Calculated properties

SrCaCdF₆ (Imm2, no. 44) by r2SCAN meta-GGA => mass density 4.61 g cm⁻³, energy relative to the most stable decomposition products 17 meV per atom, E_coh 4.76 eV atom⁻¹
FeNi₂₄Ga₄Ge₃ (Pm3̄m, no. 221) by r2SCAN meta-GGA => shear modulus 97 GPa, elastic modulus (E) 251 GPa
In3Ga4Al5As12 (I-4) by HSE06 hybrid DFT => calculated minimum direct band gap 1.65 eV, bandgap calculated with spin–orbit coupling (SOC) 1.53 eV
NaWS₃ (P1̄, no. 2) by r²SCAN+rVV10 => magnetic moment 0.00 μB per atom
TaNb₄S₄(101̄1) slab (R3m, no. 160) by r2SCAN meta-GGA => surface formation energy 1.22 J m-2
Hf2SnB3 (P-3m1) by r2SCAN meta-GGA => atomic volume 13.1 Å³/atom
TaMoB₂ (P2₁/m, no. 11) by RPBE => energy of nitrogen adsorption with the revised Perdew–Burke–Ernzerhof (RPBE) functional -1.32 eV
Ag2S5 (C2) by r²SCAN+rVV10 => formation enthalpy 0.02 eV atom⁻¹
FeCoPt₂ (P4/mmm, no. 123), neutral vacant Fe site (VFe), μ_Fe at the Fe-rich limit by r2SCAN meta-GGA => energy of formation 2.08 eV
Be₇P₃ON₉ (Pmm2, no. 25) by r²SCAN+rVV10 => K0 236 GPa
LiMg4InS6 (C2/m) by HSE06 hybrid DFT => atomic volume 17.9 Å³/atom
Zn₁₀Ti₁₉O₄₈ (C2, no. 5) by r2SCAN meta-GGA => strongest IR peak position 237 cm⁻¹, maximum IR mode intensity 11979 km/mol per formula unit, total integrated infrared absorption intensity per unit volume 112.76 km/mol per Å³, fraction of the total IR intensity in the strongest line 13 %, frequency of the highest optical mode at q = 0 neglecting LO–TO splitting 809 cm⁻¹
Sr5NiPt2Zn2 (Cmcm), (010) surface, no spin by r2SCAN meta-GGA => surface formation energy 0.38 J m-2
ordered Cs₀.₅K₀.₅Al₃O₂N₂ (C222, no. 21), pair: Cs K by PET-MAD, in a cluster expansion on structures that the potential relaxed and DFT didn't (remark: not scaled to DFT) => antisite fraction at 1000 K (MLIP cluster expansion scaled to DFT) 50 %, E_ord (MLIP-CE, scaled to DFT) 3 meV per atom
Ta7Te4Se9 (P1) by r²SCAN+rVV10 => shear modulus 42 GPa, elastic modulus (E) 102 GPa
CsZn₂AlTe₄ (Ima2, no. 46) by HSE06+D3 => magnetic moment 0.00 μB per atom